formula & case & theory & remark & stable charge across the gap of amorphous InGaZn4O7 [e] \\
\hline
an O vacancy near the interface of amorphous HfO2 on amorphous InGaZn4O7 & 5.4 Å into the amorphous HfO2 from interface 1, at a site bonded to 3 Hf & HISS & one site in one model; shallow levels aren't counted; the defect moves or rebonds away from this site; a lower structure may be missing & 2 \\
oxygen-vacancy–hydrogen complex near the interface of an amorphous Al$_2$O$_3$ film on amorphous InGaZn$_4$O$_7$ & 0.2 Å from interface 2 on the amorphous InGaZn$_4$O$_7$ side & DFT-HSE06 & one site in one model; shallow levels aren't counted; the passivant doesn't stay bonded at the defect; includes a wider rearrangement of the stack & 3 \\